Simulation summary

We ran PBEsol on PtAuGa2 in Pmc21, no. 26 and found that its lowest zone-centre optic mode frequency (negative when imaginary) is 54.07 cm^-1.
We ran MACE-MPA-0 (machine-learned potential) on Ti5In in P-62m, no. 189 and found that its lowest zone-centre optic mode frequency (negative when imaginary) is 71.53 cm^-1.
We ran PBEsol on MgNi2Si2 in I4/mmm, no. 139 and found that its lowest zone-centre optic mode frequency (negative when imaginary) is 153.2 cm^-1.
When NiAgCu2 in R-3m is calculated with PET-OMat-S (machine-learned potential), the lowest zone-centre optic mode frequency (negative when imaginary) is 62.69 cm^-1.
When La3Pt3Ge in P-1, no. 2 is calculated with MACE-MPA-0 (machine-learned potential), the lowest zone-centre optic mode frequency (negative when imaginary) is 33.21 cm^-1.
We ran PBEsol on Cs2IrClBr5 in I4mm, no. 107 and found that its lowest zone-centre optic mode frequency (negative when imaginary) is 39.96 cm^-1.
When Ni2Cu7 in P-31m is calculated with PBEsol, the lowest zone-centre optic mode frequency (negative when imaginary) is 108.7 cm^-1.
When Ag3Cu7 in P4mm, no. 99 is calculated with MEAM (force field), the lowest zone-centre optic mode frequency (negative when imaginary) is 48.22 cm^-1.
When MgRuGa in I4mm, no. 107 is calculated with PBEsol, the lowest zone-centre optic mode frequency (negative when imaginary) is 168.6 cm^-1.
We ran PBEsol on SrPd2Al in R-3m and found that its lowest zone-centre optic mode frequency (negative when imaginary) is 83.55 cm^-1.
We ran PBEsol on Mg5In6Ga in Immm, no. 71 and found that its lowest zone-centre optic mode frequency (negative when imaginary) is 51.01 cm^-1.
When Sn2OFBr in Cmme, no. 67 is calculated with SevenNet-l3i5 (machine-learned potential), the lowest zone-centre optic mode frequency (negative when imaginary) is -31.83 cm^-1.